Computed values

- RuNi2Al3 intermetallic (space group No. 164), Ge dopant on an Al site (Ge_Al) (next to 6 Ni and 2 Ru), substitution level 1/18: r2SCAN ΔE_sub 1.27 eV
- In3Ga2AlN6 (indium gallium aluminum nitride) (space group No. 146), Si dopant on a Ga site (Si_Ga) (site 1 of 2), substitution level 1/4: r2SCAN ΔE_sub -0.01 eV
- PtSTe (space group No. 6), Cl dopant on a S site (Cl_S) (site 3 of 4), substitution level 1/16: r²SCAN+D3(BJ) ΔE_sub -0.01 eV
- LiCu2SbSe4 (space group I-42m), Sn substituting for Sb, 1 in 4: BLYP (remark: doubtful: it includes the strain energy of another functional's geometry) ΔE_sub -0.69 eV
- ordered In0.5Ga0.5P0.5Sb0.5 (space group No. 156), As dopant on a Sb site (As_Sb), substitution level 1/9: PBEsol ΔE_sub -0.33 eV
- La5In2As (space group I4/mcm), Sb substituting for As, 1 in 4: optPBE-vdW (remark: doubtful: it includes the strain energy of another functional's geometry) ΔE_sub 0.01 eV
- ordered Mg1.5Zn0.5IrSi (space group No. 156), Cu dopant on a Mg site (Cu_Mg) (next to 4 Ir, 4 Mg and 3 Si), substitution level 1/12: rVV10 (remark: doubtful: it includes the strain energy of another functional's geometry) ΔE_sub 0.60 eV
- CaGe2O5 (space group No. 55), Au dopant on a Ca site (Au_Ca), substitution level 1/4: N12 (remark: doubtful: it includes the strain energy of another functional's geometry) ΔE_sub 8.69 eV
- Ni7Al intermetallic (space group No. 225), Cd dopant on an Al site (Cd_Al), substitution level 1/4: PBEsol ΔE_sub 2.37 eV
- α-quartz GeO2 (space group P3121), Fe substituting for Ge, 1 in 9: SCAN (remark: doubtful: it includes the strain energy of another functional's geometry) ΔE_sub 2.07 eV
- Hf4GaSnN2 (hafnium gallium tin nitride) (space group No. 187), Zr dopant on a Hf site (Zr_Hf) (site 2 of 2), substitution level 1/16: optPBE-vdW ΔE_sub -0.13 eV
- Ag2CuAl4 intermetallic (space group No. 160), In dopant on an Al site (In_Al) (next to 3 Ag, 6 Al and 3 Cu), substitution level 1/16: MACE-MPA-0 (machine-learned potential) ΔE_sub 0.52 eV
- WMoCuAl9 intermetallic (space group No. 149), Sn dopant on an Al site (Sn_Al) (site 4 of 4), substitution level 1/27: mBEEF (remark: doubtful: it includes the strain energy of another functional's geometry) ΔE_sub 0.89 eV
- ordered InP0.5Sb0.5 (space group No. 156), Si dopant on a P site (Si_P), substitution level 1/9: r2SCAN ΔE_sub 1.12 eV
- TiWCr2N2 (titanium tungsten chromium nitride) (space group No. 99), S dopant on a N site (S_N) (next to 1 Cr, 1 Ti and 4 W), substitution level 1/8: HSE06 ΔE_sub 3.96 eV
- InAl4Te7 (indium aluminum telluride) (space group No. 31), Pb dopant on an Al site (Pb_Al) (site 2 of 2), substitution level 1/16: r2SCAN ΔE_sub 0.37 eV